{"compound": "bare wurtzite ZnO(10-10)", "system": "reaction H2 → H* + H* (dissociative adsorption), slab area 1.34 nm² per cell", "method": "r2SCAN+rVV10", "remark": "charges from the smooth valence density", "net charge on the reacting Zn atom from Bader analysis of the transition state [e]": 1.20, "net charge on the reacting O atom from Bader analysis of the transition state [e]": -1.21}